Calculated properties

## barium sulfide (BaS), (110)-cut slab, roughly 11 Å in thickness, outermost Ba sites occupied by Sr
PBEsol results
ionization energy: 4.1 eV

## Pd₄SSe₇ (R3)
r2SCAN results
remark: doubtful: it includes the strain energy of another functional's geometry
formation energy: -0.3 eV per atom

## hafnium titanium oxide (HfTiO₄) (C2/m)
PBEsol results
lattice constant a: 12.64 Å
lattice constant b: 3.863 Å
lattice constant c: 6.738 Å
density: 6.127 g/cm³
mean distance to the nearest neighbour: 1.904 Å
β of the conventional cell: 107.0 °
measured: HfTiO4 (Pbcn): density 7.21 g/cm³

## lithium tantalum niobium oxide (Li₂TaNbO₆) (Amm2), (010) surface, 6.6 Å thick film
PBEsol results
electron affinity: 3.8 eV

## magnesium zinc oxide (MgZnO₂) (R3̄m), (112̄0) surface, 7.5 Å thick film
PBE results
ionization energy: 4.4 eV

## PtInGa (F-43m)
PBEsol results
formation energy: -0.5 eV per atom

## intermetallic Pt₇Au (Fm3̄m)
SevenNet-l3i5 (machine-learned potential) results
formation energy: 0.0 eV per atom

## B20 PtAl (P213), (001) surface, 9.8 Å film
r2SCAN results
remark: doubtful: it includes the strain energy of another functional's geometry
surface energy: 1.6 J/m²

## C₂Hf₃N (C2/m), (100) surface, 6.8 Å thick film
PBE results
remark: doubtful: it includes the strain energy of another functional's geometry
surface energy: 1.6 J/m²

## GeSi₂Sn (P3m1), substitutional Bi impurity at the Sn site (BiSn) (site 2 of 2), 1/8 substitution
PBE results
density of states within about 0.4 eV of the Fermi level: 0.133 states/eV per atom

## CNNb₂ (Imm2), neutral interstitial C (Cᵢ), 32-atom host supercell
PBE results
largest shift of a host atom: 0.156 Å

## intermetallic Mg₁₄ZnGa (Amm2), substitutional Cu impurity at the Mg site (CuMg) (site 7 of 7), 1/28 substitution
PBE results
lattice constant a: 9.994 Å
lattice constant b: 6.331 Å
lattice constant c: 10.79 Å
mean distance from the doped site to its 12 nearest neighbours: 3.035 Å
change in volume per atom: -2.217 %